First-principles data

Formula  Symmetry  System  Functional  Remark  Result
WFeCo2  P4/mmm  substitutional Cu impurity at the Fe site, 1 out of 8  r²SCAN  -  average DOS within approximately ±0.4 eV of the Fermi level 0.758 states/eV per atom
Fe6CoPt  I4/mmm  substitutional Ag impurity at the Pt site, 1 out of 4  GGA-PBEsol  -  average DOS within approximately ±0.4 eV of the Fermi level 0.762 states/eV per atom; spin polarisation of the electronic states near the Fermi level -31.42 %; M_tot per cell 71.42 Bohr magnetons; maximum site-projected spin moment 2.742 Bohr magnetons
CrPdAs  Pnma  -  r²SCAN+SOC  -  average DOS within approximately ±0.4 eV of the Fermi level 0.346 states/eV per atom; maximum site-projected spin moment 3.517 Bohr magnetons; largest absolute orbital contribution to an atom's magnetic moment 0.014 Bohr magnetons
IrCu7  P4/mmm  -  GGA-PBEsol  -  average DOS within approximately ±0.4 eV of the Fermi level 0.598 states/eV per atom
HfNb6AlC4  P-6m2  neutral Nb vacancy (site 3 of 3), 48 atoms/cell  r²SCAN+rVV10  -  average DOS within approximately ±0.4 eV of the Fermi level 0.458 states/eV per atom
Sc4CoZnGa2  R-3m  -  r²SCAN  -  average DOS within approximately ±0.4 eV of the Fermi level 0.449 states/eV per atom; spin polarisation of the electronic states near the Fermi level 1.25 %; maximum site-projected spin moment 1.675 Bohr magnetons
Ge3C4  Cm  substitutional Si impurity at the Ge site (site 4 of 6), 1 out of 18  GGA-PBEsol  -  average DOS within approximately ±0.4 eV of the Fermi level 0.172 states/eV per atom
La8P4SeS2  C2/m  -  GGA-PBEsol  -  average DOS within approximately ±0.4 eV of the Fermi level 0.587 states/eV per atom; isotropic shear modulus μ (Hill approximation) 39.36 GPa; VRH-averaged elastic modulus E 99.80 GPa; alloy formation enthalpy from the C2/m parent compounds La8P4S3 and La8P4Se3 -0.225 meV atom⁻¹; Poisson's ratio (Hill) 0.268; polycrystalline P-wave velocity 4.735 km s⁻¹
W2TiSiC4  P3m1  -  SG4  doubtful: the average over energy may be far from the value at the Fermi level itself, and can even change the other way  average DOS within approximately ±0.4 eV of the Fermi level 0.415 states/eV per atom
Sr3Ni4Cu4  I-42m  Y substituting for Sr, 1 in 9  GGA-PBEsol  doubtful: the average over energy may be far from the value at the Fermi level itself, and can even change the other way  average DOS within approximately ±0.4 eV of the Fermi level 0.491 states/eV per atom
ordered Hf0.5Ti0.5W7  Cmmm  neutral W vacancy (site 6 of 6), 32 atoms/cell  r²SCAN  -  average DOS within approximately ±0.4 eV of the Fermi level 0.538 states/eV per atom
CaMg2Au3  P4/mmm  -  GGA-PBEsol  -  average DOS within approximately ±0.4 eV of the Fermi level 0.372 states/eV per atom
Zr2TiCN2  P3m1  -  TM  -  average DOS within approximately ±0.4 eV of the Fermi level 0.330 states/eV per atom
B6N3P2As  P3m1  -  LDA  -  average DOS within approximately ±0.4 eV of the Fermi level 0.044 states/eV per atom
Pd3As  P1  -  HSE  -  average DOS within approximately ±0.4 eV of the Fermi level 0.321 states/eV per atom
Sc4S  R-3m  substitutional Se impurity at the S site, 1 out of 7  LDA  -  average DOS within approximately ±0.4 eV of the Fermi level 1.415 states/eV per atom